Calculated properties

According to r²SCAN+rVV10, Sc2NCl2 in R-3m, rhombohedral has an interlayer sliding barrier of 1.02 meV/Å^2 and an energy barrier for interlayer sliding at the more resistant gap if two exist of 1.02 meV/Å^2.
At the r²SCAN+rVV10 level, 2H-VTe2 shows an interlayer sliding barrier of 2.13 meV/Å^2 and an energy barrier for interlayer sliding at the more resistant gap if two exist of 2.13 meV/Å^2.
According to optB86b-vdW, PbS in Cmcm, orthorhombic has an interlayer sliding barrier of 1.97 meV/Å^2 and an energy barrier for interlayer sliding at the more resistant gap if two exist of 1.97 meV/Å^2.
According to r²SCAN+rVV10, NiAl2S4 in P-3m1 has an interlayer sliding barrier of 1.35 meV/Å^2 and an energy barrier for interlayer sliding at the more resistant gap if two exist of 1.35 meV/Å^2.
According to r²SCAN+D4, Ge3TeSe2 in P3m1, trigonal has an interlayer sliding barrier of 15.25 meV/Å^2.
At the optB88-vdW level, CaAu(BF4)F6 in P3, trigonal shows an interlayer sliding barrier of 1.08 meV/Å^2 and an energy barrier for interlayer sliding at the more resistant gap if two exist of 1.08 meV/Å^2.
According to r²SCAN+D4, monoclinic TaTe2 in C2/m, monoclinic has an interlayer sliding barrier of 3.18 meV/Å^2 and an energy barrier for interlayer sliding at the more resistant gap if two exist of 3.18 meV/Å^2.
According to r²SCAN+rVV10, 4Hb-TaS2 in P63/mmc has an interlayer sliding barrier of 2.52 meV/Å^2 and an energy barrier for interlayer sliding at the more resistant gap if two exist of 2.52 meV/Å^2.